Simulation summary

r²SCAN+rVV10 run on CaCe(AsO4)2 (I-4m2) finished: G = 48 GPa, Young's modulus of elasticity = 128 GPa